crystal & space group & method & result \\
\hline
Au$_{4}$PdEu & R3m & r2SCAN meta-GGA & smallest gold–gold separation d$_{min}$ 2.73 Å; Pd–Au nearest-neighbor distance 2.74 Å; Eu–Au nearest-neighbor distance 3.21 Å \\
Bi$_{2}$Sr$_{3}$ & R$\bar{3}$c & r2SCAN+rVV10 & Sr–Bi nearest-neighbor distance 3.30 Å \\
MnSb2N4H8S4 & C2/c & r2SCAN+rVV10 & N–H nearest-neighbor distance 1.02 Å; Mn–N nearest-neighbor distance 2.25 Å; H–S nearest-neighbor distance 2.40 Å; Sb–S nearest-neighbor distance 2.42 Å \\
Rb2BiNpO6 & Fm-3m & r2SCAN meta-GGA & Np–O nearest-neighbor distance 2.02 Å; Bi–O nearest-neighbor distance 2.34 Å; Rb–O nearest-neighbor distance 3.09 Å \\
MgNaKTe$_{2}$ & I$\bar{4}$m2 & r2SCAN+rVV10 & Mg–Te nearest-neighbor distance 2.91 Å; Na–Te nearest-neighbor distance 2.91 Å; K–Te nearest-neighbor distance 3.90 Å \\
MoTlCl$_{5}$ & P$\bar{1}$ & r2SCAN+U+rVV10 & Mo–Cl nearest-neighbor distance 2.36 Å; Tl–Cl nearest-neighbor distance 3.25 Å \\
Zn$_{5}$Ca$_{4}$Sr & P4/mmm & r2SCAN meta-GGA & Ca–Zn nearest-neighbor distance 3.14 Å; Sr–Zn nearest-neighbor distance 3.35 Å \\
Zn$_{2}$AgPt & P4/mmm & r2SCAN meta-GGA & Pt–Zn nearest-neighbor distance 2.65 Å; Ag–Zn nearest-neighbor distance 2.81 Å \\
SnHfRh$_{2}$ & Fm$\bar{3}$m & r2SCAN meta-GGA & Rh–Hf nearest-neighbor distance 2.79 Å; Rh–Sn nearest-neighbor distance 2.79 Å \\
InPrBa$_{3}$S$_{6}$ & R$\bar{3}$c & r2SCAN+rVV10 & In–S nearest-neighbor distance 2.65 Å; Pr–S nearest-neighbor distance 2.86 Å; Ba–S nearest-neighbor distance 3.17 Å \\
Hg$_{2}$SrO$_{2}$Cl$_{2}$ & P2$_{1}$/c & r2SCAN meta-GGA & Hg–O nearest-neighbor distance 2.05 Å; Sr–O nearest-neighbor distance 2.54 Å; Sr–Cl nearest-neighbor distance 2.94 Å; Hg–Cl nearest-neighbor distance 2.99 Å \\
ZrNp$_{2}$Na$_{3}$S$_{6}$ & C2/m & r2SCAN meta-GGA & Zr–S nearest-neighbor distance 2.62 Å; Np–S nearest-neighbor distance 2.79 Å; Na–S nearest-neighbor distance 2.85 Å \\
ZnCo$_{5}$Ti$_{6}$ & Immm & r2SCAN meta-GGA & Ti–Co nearest-neighbor distance 2.58 Å; Ti–Zn nearest-neighbor distance 2.64 Å \\
CsBrCl & I4/mmm & r2SCAN+rVV10 & smallest bromine–bromine separation d$_{min}$ 2.45 Å; Br–Cl nearest-neighbor distance 2.82 Å; Cs–Cl nearest-neighbor distance 3.41 Å \\
Ca2Ag4InGa3 & P-4m2 & r2SCAN meta-GGA & Ag–Ga nearest-neighbor distance 2.52 Å; Ag–In nearest-neighbor distance 2.75 Å; Ca–Ag nearest-neighbor distance 3.32 Å \\
MnCo$_{2}$Li$_{5}$O$_{8}$ & P1 & r2SCAN+U & Co–O nearest-neighbor distance 1.85 Å; Mn–O nearest-neighbor distance 1.85 Å; Li–O nearest-neighbor distance 1.99 Å \\
ZnPd$_{6}$La$_{2}$ & P$\bar{3}$m1 & r2SCAN meta-GGA & Pd–Zn nearest-neighbor distance 2.52 Å; La–Pd nearest-neighbor distance 2.96 Å \\
BiSAt & P2$_{1}$/m & r2SCAN+rVV10 & Bi–S nearest-neighbor distance 2.67 Å; Bi–At nearest-neighbor distance 3.30 Å \\
InFr$_{3}$P$_{2}$ & Ibam & r2SCAN+rVV10 & In–P nearest-neighbor distance 2.66 Å; Fr–P nearest-neighbor distance 3.53 Å; smallest francium–francium separation d$_{min}$ 3.57 Å \\
Ca5NbN5 & Cm & r2SCAN meta-GGA & Nb–N nearest-neighbor distance 1.92 Å; Ca–N nearest-neighbor distance 2.30 Å \\
PdNb$_{2}$ & Fmmm & r2SCAN meta-GGA & Nb–Pd nearest-neighbor distance 2.78 Å \\
IrNdGe & Pnma & r2SCAN meta-GGA & Ir–Ge nearest-neighbor distance 2.59 Å; Nd–Ir nearest-neighbor distance 2.98 Å \\
GaTi$_{3}$CN & P$\bar{3}$m1 & r2SCAN meta-GGA & Ti–C nearest-neighbor distance 2.06 Å; Ti–N nearest-neighbor distance 2.06 Å; Ti–Ga nearest-neighbor distance 2.79 Å \\
Ni$_{5}$ZrSc$_{4}$ & P4/mmm & r2SCAN meta-GGA & Zr–Ni nearest-neighbor distance 2.71 Å; Sc–Ni nearest-neighbor distance 2.72 Å \\